r2SCAN gives Y3PdSi2 (Pnma, #62) a formation energy relative to the convex hull of 5 meV per atom, a Fermi-level density of states of 0.41 per eV per atom and a band value of the electronic specific heat coefficient of 5.76 mJ/(mol K²).

r2SCAN gives Sc4FeRh3 (I4/mmm, #139) a formation energy relative to the convex hull of 70 meV per atom, a cohesive energy per atom of 5.41 eV per atom, a Fermi-level density of states of 0.30 per eV per atom, a band value of the electronic specific heat coefficient of 5.60 mJ/(mol K²) and a volumetric mass density of 6.82 g cm⁻³.

r²SCAN+rVV10 predicts that Sr6PtAs2N (P21/c) has a formation energy relative to the convex hull of 84 meV per atom, a cohesive energy per atom of 3.89 eV per atom, a volumetric mass density of 4.99 g cm⁻³ and a formation energy per atom including spin-orbit coupling of -1.000 eV per atom.

r2SCAN predicts that TiMn3 (C2/m, #12) has a formation energy relative to the convex hull of 131 meV per atom.